- hexagonal potassium titanium fluoride K2TiF6 (space group P6_3mc), electrons as charge carriers: HSE06 with spin–orbit coupling (remark: The electrons are so heavy that they may hop rather than move in bands, which the calculation assumes) absolute Seebeck coefficient S(T = 600 K) at doping level N = 1e+18 cm⁻³ -922 uV/K, absolute Seebeck coefficient S(T = 600 K) at doping level N = 1e+19 cm⁻³ -724 uV/K, absolute Seebeck coefficient S(T = 600 K) at doping level N = 1e+20 cm⁻³ -525 uV/K, absolute Seebeck coefficient S(T = 600 K) at doping level N = 1e+21 cm⁻³ -325 uV/K
- monoclinic yttrium molybdenum nitride YMoN3 (space group C2/c), electrons as charge carriers: HSE06 with spin–orbit coupling absolute Seebeck coefficient S(T = 600 K) at doping level N = 1e+18 cm⁻³ -744 uV/K, absolute Seebeck coefficient S(T = 600 K) at doping level N = 1e+19 cm⁻³ -546 uV/K, absolute Seebeck coefficient S(T = 600 K) at doping level N = 1e+20 cm⁻³ -350 uV/K, absolute Seebeck coefficient S(T = 600 K) at doping level N = 1e+21 cm⁻³ -166 uV/K
- high-temperature monoclinic BiPO4, p-type carriers: HSE06 with spin–orbit coupling absolute Seebeck coefficient S(T = 600 K) at doping level N = 1e+18 cm⁻³ 653 uV/K, absolute Seebeck coefficient S(T = 600 K) at doping level N = 1e+19 cm⁻³ 455 uV/K, absolute Seebeck coefficient S(T = 600 K) at doping level N = 1e+20 cm⁻³ 263 uV/K, absolute Seebeck coefficient S(T = 600 K) at doping level N = 1e+21 cm⁻³ 117 uV/K
- tetragonal calcium silver fluoride CaAg2F8 (space group I422), p-type carriers: HSE06 with spin–orbit coupling absolute Seebeck coefficient S(T = 600 K) at doping level N = 1e+18 cm⁻³ 776 uV/K, absolute Seebeck coefficient S(T = 600 K) at doping level N = 1e+19 cm⁻³ 578 uV/K, absolute Seebeck coefficient S(T = 600 K) at doping level N = 1e+20 cm⁻³ 381 uV/K, absolute Seebeck coefficient S(T = 600 K) at doping level N = 1e+21 cm⁻³ 198 uV/K
- Ag2PdSnF8 (space group P-1), electrons: HSE06 with spin–orbit coupling absolute Seebeck coefficient S(T = 600 K) at doping level N = 1e+18 cm⁻³ -742 uV/K, absolute Seebeck coefficient S(T = 600 K) at doping level N = 1e+19 cm⁻³ -543 uV/K, absolute Seebeck coefficient S(T = 600 K) at doping level N = 1e+20 cm⁻³ -347 uV/K, absolute Seebeck coefficient S(T = 600 K) at doping level N = 1e+21 cm⁻³ -158 uV/K
- orthorhombic sodium cadmium chloride Na2CdCl4 (space group Pbam), electrons as charge carriers: HSE06 with spin–orbit coupling absolute Seebeck coefficient S(T = 600 K) at doping level N = 1e+18 cm⁻³ -471 uV/K, absolute Seebeck coefficient S(T = 600 K) at doping level N = 1e+19 cm⁻³ -276 uV/K, absolute Seebeck coefficient S(T = 600 K) at doping level N = 1e+20 cm⁻³ -109 uV/K
- monoclinic ordered ZnTe0.5S0.5 (space group Cm), p-type carriers: HSE06 with spin–orbit coupling absolute Seebeck coefficient S(T = 600 K) at doping level N = 1e+18 cm⁻³ 598 uV/K, absolute Seebeck coefficient S(T = 600 K) at doping level N = 1e+19 cm⁻³ 402 uV/K, absolute Seebeck coefficient S(T = 600 K) at doping level N = 1e+20 cm⁻³ 215 uV/K, absolute Seebeck coefficient S(T = 600 K) at doping level N = 1e+21 cm⁻³ 48 uV/K
- rhombohedral InLaPO (space group R-3m), p-type carriers: HSE06 with spin–orbit coupling absolute Seebeck coefficient S(T = 600 K) at doping level N = 1e+18 cm⁻³ 676 uV/K, absolute Seebeck coefficient S(T = 600 K) at doping level N = 1e+19 cm⁻³ 478 uV/K, absolute Seebeck coefficient S(T = 600 K) at doping level N = 1e+20 cm⁻³ 282 uV/K, absolute Seebeck coefficient S(T = 600 K) at doping level N = 1e+21 cm⁻³ 105 uV/K
- triclinic MoLuO4Cl (space group P-1), p-type carriers: r2SCAN with spin–orbit coupling absolute Seebeck coefficient S(T = 600 K) at doping level N = 1e+18 cm⁻³ 751 uV/K, absolute Seebeck coefficient S(T = 600 K) at doping level N = 1e+19 cm⁻³ 553 uV/K, absolute Seebeck coefficient S(T = 600 K) at doping level N = 1e+20 cm⁻³ 354 uV/K, absolute Seebeck coefficient S(T = 600 K) at doping level N = 1e+21 cm⁻³ 148 uV/K
- tetragonal BiAgOS (space group P4/nmm), p-type carriers: r2SCAN with spin–orbit coupling (remark: The undoped crystal's own electrons and holes change the coefficient by 10 μV/K or more up to 10¹⁸ per cm³ at 600 K and up to 10¹⁹ at 900 K, and the second set's often at heavier doping and lower temperature too. Those values, of which some even have their sign reversed, hang on the gap, and on giving electrons and holes the same relaxation time. r2SCAN usually makes a gap too narrow. HSE06 gives these bands a gap of 1.12 eV) absolute Seebeck coefficient S(T = 600 K) at doping level N = 1e+18 cm⁻³ 665 uV/K, absolute Seebeck coefficient S(T = 600 K) at doping level N = 1e+19 cm⁻³ 488 uV/K, absolute Seebeck coefficient S(T = 600 K) at doping level N = 1e+20 cm⁻³ 294 uV/K, absolute Seebeck coefficient S(T = 600 K) at doping level N = 1e+21 cm⁻³ 126 uV/K
- SrTe3O8 (space group P42/m), holes: r2SCAN with spin–orbit coupling absolute Seebeck coefficient S(T = 600 K) at doping level N = 1e+18 cm⁻³ 711 uV/K, absolute Seebeck coefficient S(T = 600 K) at doping level N = 1e+19 cm⁻³ 513 uV/K, absolute Seebeck coefficient S(T = 600 K) at doping level N = 1e+20 cm⁻³ 315 uV/K, absolute Seebeck coefficient S(T = 600 K) at doping level N = 1e+21 cm⁻³ 126 uV/K
- Sr3B6O11F2 (space group P21), holes: r2SCAN with spin–orbit coupling (remark: The holes are so heavy that they may hop rather than move in bands, which the calculation assumes) absolute Seebeck coefficient S(T = 600 K) at doping level N = 1e+18 cm⁻³ 770 uV/K, absolute Seebeck coefficient S(T = 600 K) at doping level N = 1e+19 cm⁻³ 571 uV/K, absolute Seebeck coefficient S(T = 600 K) at doping level N = 1e+20 cm⁻³ 372 uV/K, absolute Seebeck coefficient S(T = 600 K) at doping level N = 1e+21 cm⁻³ 165 uV/K